Computed values

- a single W adatom on W(110) with Mo in a quarter of its top layer: r2SCAN+rVV10 (remark: the added element's arrangement is assumed) nearest-neighbor Mo distance at the saddle point of the minimum-barrier hop 2.35 angstrom, perpendicular height at the transition state for the most favourable hop, referenced to the clean surface's highest atom 1.83 angstrom, Bader charge at the transition state for the most favourable hop -0.15 e, adatom local spin magnetic moment, magnitude, by Hirshfeld analysis at the saddle of the minimum-barrier hop 0.00 Bohr magnetons
- a single Co adatom on Mo(110) with Sb in a quarter of its top layer: r2SCAN+rVV10 (remark: functionals disagree on its spin; the added element's arrangement is assumed) nearest-neighbor Mo distance at the saddle point of the minimum-barrier hop 2.35 angstrom, perpendicular height at the transition state for the most favourable hop, referenced to the clean surface's highest atom 1.63 angstrom, Bader charge at the transition state for the most favourable hop 0.00 e, adatom local spin magnetic moment, magnitude, by Hirshfeld analysis at the saddle of the minimum-barrier hop 2.07 Bohr magnetons
- lone oxygen adatom on otherwise adsorbate-free β-Mo₂N(001): rev-vdW-DF2 nearest-neighbor Mo distance at the saddle point of the minimum-barrier hop 1.77 angstrom, perpendicular height at the transition state for the most favourable hop, referenced to the clean surface's highest atom 1.37 angstrom, Bader charge at the transition state for the most favourable hop -0.91 e, adatom local spin magnetic moment, magnitude, by Hirshfeld analysis at the saddle of the minimum-barrier hop 0.00 Bohr magnetons